With HSE, we obtain for the (010) Nb3WMo6 surface in P21/m (thickness t = 6.7 Å) (remark: doubtful: it includes the strain energy of another functional's geometry) a surface energy γ of 3.25 J m-2.